First-principles data

Compound; Functional; Remark; Reaction energy (each species adsorbed separately) [eV]
transfer of the cyclo-CCHCHCHCHCH ligand from the Ru adatom of Ru(cyclo-CCHCHCHCHCH)* to the Ru(10-11) surface; optB88-vdW//rev-vdW-DF2; this method puts whole depositions too far uphill; -0.10
surface reaction TiCl4* + AlI2* → AlClI2* + TiCl3* on the Al-terminated γ-TiAl(110) surface; optB88-vdW//rev-vdW-DF2; this method puts whole depositions too far uphill; 0.38